DFT results

| formula | symmetry | system | functional | result |
|---|---|---|---|---|
| rhombohedral Al4As7In4P | R3m | neutral point defect V_As (site 5 of 7), 48-site supercell, all Δμ = 0 relative to the elemental phases | SevenNet-l3i5 (machine-learned potential) | defect formation energy 1.74 eV |
| rhombohedral O7PV3 | R3m | - | HSE06 | volume 11.6 Å³ per atom |
| trigonal NbTaW4 | P-3m1 | - | SOGGA | density of states within about 0.2 eV of the Fermi level 0.439 states/eV per atom |
| orthorhombic Bi3Hf4Sb5 | Fmm2 | - | HSE06 | energy of formation -0.33 eV per atom |
| MgPt6Pd | Fm-3m | neutral Pt vacancy, 32-atom cell | r²SCAN+SOC | density of states within about 0.4 eV of the Fermi level 0.951 states/eV per atom |
| Sn4SiGe5 | Cm | neutral Si-on-Ge antisite (site 3 of 5), 30-atom cell, from the pure elements | PBEsol | defect formation energy 0.16 eV |
| EuAuAs | P63/mmc | (11-20) surface, 8.8 Å film | HISS | largest spin moment on one atom 6.962 μB |
| CdGeN2 | I-42d | Zn substituting for Cd, 1 in 10 | PET-OMAD-S (machine-learned potential) | substitution energy -0.66 eV |
| orthorhombic GaPt2Sc2 | Immm | - | PBEsol | density of states within about 0.2 eV of the Fermi level 0.627 states/eV per atom; shear modulus (Hill average) 44.03 GPa; Young's modulus (Hill average) 119.7 GPa; Poisson's ratio (Hill average) 0.359; longitudinal speed of sound in a polycrystal 4.419 km/s; transverse speed of sound in a polycrystal 2.072 km/s |
| K2NiF4-type O4Sr2V | - | point defect Pt_V, 1/5 substitution | r2SCAN | lattice constant a 3.831 Å; lattice constant c 12.66 Å; mean distance from the doped site to its 6 nearest neighbours 1.998 Å; change in volume per atom 1.569 % |
| orthorhombic FGaS | Pnnm | nanosheet, 1 monolayer | r2SCAN | electron affinity 4.52 eV |
| monoclinic AuLaS2 | Pc | - | r2SCAN | calculated widest gap near the Fermi level 2.004 eV; calculated gap between filled and empty levels 2.004 eV |